DFT results

We ran r2SCAN meta-GGA on an additional rhodium atom in the amorphous TiO2 matrix (charge +1, mean over cells' lowest sites) (remark: a learned potential made the glass) and found that its atoms-in-molecules (AIM) charge on Rh is 0.69 e and its total spin moment M_tot is 0.0 μ_B.
We ran r2SCAN meta-GGA on substitutional rhodium on the vanadium site in NV2 (space group P-31m) and found that its partial charge on rhodium from Bader analysis is -0.39 e, its atomic magnetic moment of rhodium is 0 μ_B, its relaxation volume is 2.4 Å3 and its closest Rh-N contact is 2.01 Å.
When Rh migration by the vacancy mechanism in W (space group Im-3m) (on W's site, paired with a vacancy of W) is calculated with r2SCAN meta-GGA, the QB(Rh, TS) from Bader charge analysis is -0.91 e, the local magnetic moment on Rh in the transition state is 0 μ_B, the defect relaxation volume in the saddle-point configuration is -6.7 Å3 and the d_min(Rh-W) at the TS is 2.63 Å.
We ran r2SCAN meta-GGA on substitutional rhodium on the carbon site in CTa (space group Fm-3m) and found that its partial charge on rhodium from Bader analysis is -1.37 e, its atomic magnetic moment of rhodium is 0 μ_B, its relaxation volume is 12.8 Å3, its closest Rh-Ta contact is 2.45 Å and its closest Rh-C contact is 3.18 Å.
When an additional rhodium atom in the amorphous MgSiO3 matrix (charge +1, mean over cells) is calculated with r2SCAN meta-GGA (remark: a learned potential made the glass), the Bader charge of Rh in the initial state of the migration is 0.51 e, the N↑ − N↓ in the initial state of migration is 1 μ_B, the d_min(Rh–X), X = any atom, migration initial state is 2.11 Å and the E_strain(IS) of the amorphous host, migration is 0.74 eV.
When a surface Rh atom (bonded to 9 Rh, and to Cl of the adsorbate; 0.2 Å above the adsorbate-free surface's top heavy atom; one of 3 alike) beside intact adsorbed InCl3 on pristine Rh(111) (coverage 1.01 per nm²) is calculated with r²SCAN on r²SCAN+rVV10 geometries (remark: at best metastable, as a reacted form is lower), the Bader atomic charge q(Rh) in the electronic ground state is 0.10 e and the net Bader charge of the core-ionized rhodium atom, core-hole charge included is -0.03 e.
We ran r2SCAN meta-GGA on an additional rhodium atom in the amorphous TiSi2O6 matrix (charge +1, mean over cells' lowest sites) (remark: a learned potential made the glass) and found that its atoms-in-molecules (AIM) charge on Rh is 0.75 e and its total spin moment M_tot is 1 μ_B.
We ran r2SCAN meta-GGA on an additional rhodium atom in the amorphous GeSe matrix (charge 0, mean over cells' lowest sites) (remark: a learned potential made the glass) and found that its atoms-in-molecules (AIM) charge on Rh is -0.17 e and its total spin moment M_tot is 1 μ_B.